Simulation summary

At the PBEsol on HSE06 geometries level, the model's 8 Ga atoms bonded to four O in the amorphous In3GaZn2O8 in a stack of amorphous Al2O3 on amorphous In3GaZn2O8 (remark: atoms' shifts narrowly missed their lab check; one small model of the interface) shows a mean initial-state Ga 2p binding-energy shift (relative to the mean line inside the amorphous In3GaZn2O8) of -0.06 eV, a lowest initial-state Ga 2p binding-energy shift (relative to the mean line inside the amorphous In3GaZn2O8) of -0.60 eV and a highest initial-state Ga 2p binding-energy shift (relative to the mean line inside the amorphous In3GaZn2O8) of 0.24 eV.
According to PBEsol on HSE06 geometries, the model's 12 Ga atoms bonded to four O in the amorphous InGaZnO4 in a stack of amorphous HfO2 on amorphous InGaZnO4 (remark: atoms' shifts narrowly missed their lab check; one small model of the interface) has a mean initial-state Ga 2p binding-energy shift (relative to the mean line inside the amorphous InGaZnO4) of -0.09 eV, a lowest initial-state Ga 2p binding-energy shift (relative to the mean line inside the amorphous InGaZnO4) of -0.59 eV and a highest initial-state Ga 2p binding-energy shift (relative to the mean line inside the amorphous InGaZnO4) of 0.32 eV.
At the PBEsol on HSE06 geometries level, the model's 2 Ga atoms bonded to three N and one H in the Al0.25Ga0.75N in a stack of slab of Al0.25Ga0.75N with SiO2-covered polar faces (remark: atoms' shifts narrowly missed their lab check; one small model of the interface) shows a mean initial-state Ga 2p binding-energy shift (relative to the mean line inside the Al0.25Ga0.75N) of -0.43 eV, a lowest initial-state Ga 2p binding-energy shift (relative to the mean line inside the Al0.25Ga0.75N) of -0.46 eV and a highest initial-state Ga 2p binding-energy shift (relative to the mean line inside the Al0.25Ga0.75N) of -0.40 eV.